Simulation summary

crystal, case, theory, remark, V-I distance [Å]
gaseous VI⁻, "quartet, anion of: vanadium monoiodide", ωB97X-D3(BJ), a ground state's spin is unsure, 2.687